Simulation summary

[harmonic transition-state theory on RPBE//rev-vdW-DF2] *IrF6 → *IrF5 + *F on Ir(211) predosed with oxygen to 7.3 atoms nm⁻², A = 1.09 nm² (remark: the layer rearranges into a higher form than its reference, and a lower one may exist; may be too fast, as any rise to the separated fragments isn't counted): log10 of the forward rate constant in s⁻¹ (200 °C) = 1.8, log10 of the forward rate constant in s⁻¹ (300 °C) = 3.7, log10 of the forward rate constant in s⁻¹ (400 °C) = 5.1
[optB86b-vdW] PtSSe-on-SnS2 bilayer, AbC AbC stacked, with the PtSSe layer ordered Se-Pt-S upward, bottom-up stacking notation, uppercase anions, strained into a commensurate 1×1 cell (remark: not checked against measurements; sensitive to the choice of valence shells): interlayer spacing between the facing atomic planes = 2.910 Å
[DD-r²SCAN + one-dimensional multiphonon theory with HSE06 coupling] monoclinic hafnium(IV) oxide, pair made of silicon on the hafnium site and a vacant oxygen site, on O bonded to 3 Hf at 2.08 Å on average, magnetization 1 μB per cell at charge +1 and 0 μB per cell at charge 0, not the lowest-energy form at charge +1 (remark: one charge is never the lowest (negative U); depends on where the coupling is taken; such values missed their lab check badly, and real capture can be far faster): direct multiphonon capture cross-section at 300 K (electron capture at charge +1) = 8.3e-16 cm²
[r²SCAN+rVV10+SOC] Nb on Pd's site in free-standing monolayer PdSe2 (pentagonal) (remark: such values missed their lab check): transition level above valence band (+1/0) = 0.19 eV, transition level below conduction band (+1/0) = 1.41 eV, transition level relative to the vacuum level (+1/0) = -5.41 eV
[r²SCAN+rVV10//rev-vdW-DF2] Al(Me-amd)I adsorbed on Al-terminated NiAl(100), Me-amd: N,N'-dimethylacetamidinate (remark: the same calculation in rev-vdW-DF2 missed its lab check; some starts fell apart, so it may be short-lived): formation energy (against Al(s), CH4(g), NH3(g), HI(g) and H2(g)) = -0.21 eV
[r²SCAN] amorphous SiO2 with a free OH surface concentration of 1.4 × 10¹⁴ cm⁻², one impact of a neutral 5 eV Cl atom, normal incidence, impact line 0.34 Å from an O atom 0.6 Å below the top and 1.46 Å from a Si atom 1.2 Å below the top, slab at 0 K (remark: not checked against measurements; one trajectory, not a mean; a learned potential made the glass): lasting energy change (of the relaxed slab holding the Cl and whatever left it, at rest, over the untouched slab and the free projectile) = -0.65 eV
[rev-vdW-DF2] bilayer of WSSe (S-W-Se from the bottom) on WSSe (Se-W-S from the bottom) sliding from AbA BcB to AbA CaC stacking, under a normal load of 2 GPa, stacking sequence read from the bottom, uppercase = anion (remark: not checked against measurements; sensitive to the choice of valence shells): energy of a shear domain wall (Frenkel-Kontorova model) = 1.310 eV/nm, energy of a tensile domain wall (Frenkel-Kontorova model) = 2.062 eV/nm, width of a tensile domain wall (Frenkel-Kontorova model) = 4.83 nm
[PBEsol ΔSCF on r²SCAN+rVV10 geometries] hydroxylated anatase TiO2(001), with 4.7 terminal OH per nm², surface O atom (bonded to Ti, and to Si of the adsorbate; 0.4 Å above the adsorbate-free surface's top heavy atom) beside reacted SiH2I2 (split into H2ISi (on O) and I (on Ti)), coverage 0.78 per nm² (remark: its lab check passed, but had no case like this; the real surface's full reconstruction is left out; other products may be lower): core-level O 1s binding energy (from the vacuum level of the adsorbate-free surface, calibrated to one measured line) = 536.13 eV, core-level O 1s binding-energy shift (relative to the substrate's own line) = 0.44 eV
[r²SCAN] amorphous 10:1:1 indium-gallium-zinc oxide, O atom (bonded to 3 In and 1 Ga; 2.98 Å from the defect) at an O vacancy (charge +2; the missing O was bonded to 4 In; nearest metals In at 2.2 Å, In at 2.4 Å, In at 2.7 Å, In at 2.8 Å and In at 3.5 Å) (remark: not checked against measurements; a learned potential made the glass; without the cell's charged background, about 0.2 eV higher per unit of positive charge; with the core hole its sign may differ): initial-state O 1s binding-energy shift (relative to its element's mean in the defect-free film) = 0.40 eV, initial-state O 1s binding-energy shift (relative to the same atom without the defect) = 0.12 eV
[r²SCAN] platinum dialuminide [Fm-3m, #225], cobalt diffusion by exchange with a vacancy, at an Al lattice site with a paired Al vacancy, rich limits bounded by the pure elements or by spontaneously forming vacancies, no competing compounds included (remark: this method missed its lab check; diffusion in real samples may be far faster): activation energy of diffusion with equilibrium vacancies (Pt-rich) = 1.89 eV, activation energy of diffusion with equilibrium vacancies (Al-rich) = 3.34 eV
[r²SCAN] a-In-Zn-O (cation ratio In:Zn = 2:1), In atom (bonded to 6 O; 3.15 Å from the defect) at an O vacancy (charge +2; the missing O was bonded to 2 In and 2 Zn; nearest metals Zn at 2.1 Å, In at 2.4 Å, Zn at 2.5 Å, In at 2.7 Å and In at 3.2 Å) (remark: not checked against measurements; a learned potential made the glass; without the cell's charged background, about 0.2 eV higher per unit of positive charge; with the core hole its sign may differ): initial-state In 1s binding-energy shift (relative to its element's mean in the defect-free film) = 0.55 eV, initial-state In 1s binding-energy shift (relative to the same atom without the defect) = 0.08 eV
[HSE06 (relaxed in HSE06)] O interstitial in amorphous In-Ga-Zn-O (In:Ga:Zn = 3:1:1) (remark: a learned potential made the glass; not checked against measurements, and a related check on crystals missed): standard deviation over sites of the transition level (0/-2) = 0.21 eV, standard deviation over sites of the transition level (0/-1) = 0.31 eV, standard deviation over sites of the transition level above valence band (0/-2) = 0.17 eV, standard deviation over sites of the transition level above valence band (0/-1) = 0.31 eV
[optB88-vdW//rev-vdW-DF2] reaction RhO(Cp)* → Rh(Cp)* + O* on Rh(100) (remark: this method puts whole depositions too far uphill; a bond is so stretched that an adsorbate may be little more than its pieces): reaction energy (each species adsorbed separately) = -0.03 eV
[r²SCAN+rVV10] GaF3(01-12) with a single extra GaF3 formula unit, ligand transfer F* + HCl → Cl* + HF, which hands Cl to the added Ga atom (originally bonded to 6 F), cell area 2.01 nm² (remark: not checked against measurements; a surface atom is also pulled from its site): reaction energy (from the separated reactants to the adsorbed products, before desorption) = -1.33 eV
[HSE06 ΔSCF on r²SCAN geometries] CuAu-I ordered InGaAs2, pair made of tellurium on the arsenic site and zinc on the gallium site, In and Ga in alternate (001) planes (the real alloy is mostly random), charge 0, atom: In with 3 As at 2.60 to 2.61 Å and 1 Te at 2.83 Å, 2.8 Å from the defect (remark: such values missed their lab check, which had only other elements; one k-point can split like atoms by about 0.3 eV): core-level In 3d binding-energy shift (relative to the perfect crystal) = 0.21 eV
[r²SCAN+rVV10] hydroxyl-terminated α-Al2O3(0001) (15.3 μ-OH/nm²), band of the Si-N stretch of N bonded to two C and Si (one mode per cell) at the reacting site before the step O-H* + O-SiMe2(NMe2)* → (O)2SiMe2* + HNMe2 (earlier: SiMe2(NMe2)2 binds at O-H and loses NMe2 as HNMe2), simulation cell of 1.4 nm²: mean length of the stretching bonds = 1.760 Å, Cartesian force constant between the bond's two atoms (along the bond) = 16.1 eV/Å²
[HISS] Al on Zr's site near the interface of amorphous ZrO2 on amorphous Al2O3, 1.3 Å into the amorphous ZrO2 from interface 1, at a site bonded to 7 O (remark: one site in one model; involves a charge at which the stack's own anions bond to each other; not converged with the cell's size; the same calculation in HSE06 missed its lab check): effective correlation energy U (charge +1) = 1.58 eV, effective correlation energy U (charge 0) = -1.61 eV
[r²SCAN on r²SCAN+rVV10 geometries] clean (010) surface of β-Ga2O3, surface O atom (bonded to Ga, and to Si of the adsorbate; 0.5 Å above the adsorbate-free surface's top heavy atom) beside reacted SiH2I2 (split into SiH2 (on O) and 2 × I (on Ga)), 0.73 nm⁻² coverage (remark: the surface is metastable, as it has a lower form; other products may be lower): Bader charge of O (ground state) = -1.48 e, Bader charge of O (with the core hole, counting its charge) = -0.86 e
[PBEsol ΔSCF on r²SCAN geometries] wurtzite aluminium nitride, pair made of beryllium on the aluminum site and silicon on the aluminum site, charge 0, atom: N with 1 Si at 1.74 Å, 2 Al at 1.91 to 1.92 Å and 1 Be at 2.01 Å, 1.7 Å from the defect (remark: such values missed their lab check): core-level N 1s binding-energy shift (relative to the perfect crystal) = 0.19 eV
[r²SCAN] amorphous 3:2:1 indium-gallium-zinc oxide, In atom (bonded to 6 O; 3.64 Å from the defect) at an O vacancy (charge 0; the missing O was bonded to 1 In, 1 Ga and 1 Zn; nearest metals Zn at 2.1 Å, In at 2.3 Å, Ga at 2.5 Å, Ga at 2.6 Å and Zn at 3.2 Å) (remark: not checked against measurements; a learned potential made the glass; with the core hole its sign may differ): initial-state In 1s binding-energy shift (relative to its element's mean in the defect-free film) = 0.20 eV, initial-state In 1s binding-energy shift (relative to the same atom without the defect) = -0.03 eV
[r²SCAN+rVV10] polar orthorhombic (Pca21) HfO2 with Er on 6.25% of the cation sites and compensating vacancies on 1.56% of the O sites, (111) film at -2% biaxial strain, one quasi-random Hf30Er2O63 cell, uniform polarization reversal with the polar and spacer layers swapping roles (remark: this method missed its lab check; real films switch at far lower fields): intrinsic coercive field from the path's steepest slope (forward) = 12.2 MV/cm, intrinsic coercive field from the path's steepest slope (backward) = 11.0 MV/cm
[transition-state theory on r²SCAN+rVV10] hydrogenated amorphous silicon, with 10% H (modelled as H12Si108), reaction Si-H + HCl → Si-Cl + H2 of one molecule with one Si-H bond, at one 1.49 Å bond picked for a low transition state, with the attacked Si bonded to H at 1.49, Si at 2.34, Si at 2.36 and Si at 2.37 Å, and the leaving H to 1 Si (remark: not checked against measurements; a learned potential made the glass; other bonds change too; some cells of the glass have a lower form; the highest of 3 saddles; a higher saddle may lie on the way; no tunnelling or back reaction): log10 of the rate per bond in s⁻¹ (in equilibrium with the gas at 1 bar, 400 °C) = 0.2, log10 of the rate per bond in s⁻¹ (in equilibrium with the gas at 1 bar, 900 °C) = 3.0
[r²SCAN] Ru [P63/mmc], Ar migration by the interstitial mechanism, at the highest saddle for diffusion within the (001) plane, Ar next to 7 Ru (remark: rough, from a coarse k-mesh): relaxation volume = 23.6 Å³
[r²SCAN+rVV10] pristine Cu(111), P atom (bonded to 4 O) of intact adsorbed PO(OMe)3, 1.14 nm⁻² coverage: shortest bond length P-O = 1.48 Å, longest bond length P-O = 1.58 Å, height above the adsorbate-free surface's top heavy atom = 3.2 Å